DFT results

[HSE06-D3(BJ)//r²SCAN+rVV10] bare Si(100), with buckled dimers (p(2×2)), etch step ClF3(g) → ClF (near the surface, with no covalent bond to it) + 2 F (each on 1 Si) (ClF3 breaking its Cl-F bond), 1.18 nm² cell (remark: its k-points omit Γ, so the gap may be too wide): theoretical gap between the highest occupied and lowest unoccupied levels of the thin slab before reaction, including surface states = 0.80 eV, vacuum-referenced highest occupied eigenvalue of the slab prior to the step = -5.51 eV, slab LUMO energy vs. vacuum before the reaction step = -4.71 eV, theoretical thin-slab energy gap with the products still on the surface, taking surface states into account = 0.94 eV
[ωB97M-V//ωB97X-D3(BJ)] dissociative electron attachment to gas-phase As(O)H₂ yielding As(O)H⁻ + H (remark: not checked against measurements): reaction threshold energy from thermochemistry at 0 K = 0.33 eV
[DFT-r2SCAN] low-density a-InGaZnO₄ model with ρ = 5.24 g·cm⁻³, O atom (bonded to 1 In and 2 Ga; 3.34 Å from the defect) at interstitial H (charge +1; as a hydroxyl; nearest metals Ga at 2.5 Å, Ga at 2.6 Å, Zn at 2.6 Å, In at 2.7 Å and Ga at 2.9 Å) (remark: not checked against measurements; a learned potential made the glass; without the cell's charged background, about 0.2 eV higher per unit of positive charge; with the core hole its sign may differ): O 1s BE shift (initial state only) vs. mean O BE of the defect-free film = 0.28 eV, initial-state contribution to the O 1s binding energy shift, referenced to the same atom with no defect present = 0.31 eV
[B3LYP-D4/C-PCM] second transition state in the aqueous cleavage of the Si-Si bond of Si(SiH3)F2-SiH3 (a cluster model of silicon) by HF, 4 further explicit waters, etchant at 1 mol/L, associative path; at this point: Si-Si breaks and 2 H transfers: Si–Si distance to the leaving group = 3.736 Å, magnitude of the imaginary vibrational frequency = 613 cm^-1